{"formula": "Ni(VO)2(PO4)2·4H2O", "sg": "I4/m, No. 87", "xc": "r2SCAN+U", "hole effective mass mh* in the (001) plane [m_0]": 6.7, "hole mass parallel to the c-axis [m_0]": 32}
{"formula": "CaSO3", "sg": "P21/c", "xc": "r²SCAN", "a-axis hole effective mass [m_0]": 1.9, "out-of-plane hole effective mass (⊥ ab) [m_0]": 19, "mh* (∥ b) [m_0]": 23}